Compound	Space group	Theory	Remark	Enthalpy of mixing ΔH_mix from the C2/m end members Au₂P₃ and Au₂As₃ [meV per atom]
As5 Au4 P1	Cm	HSE06	doubtful: it includes the strain energy of another functional's geometry	28.03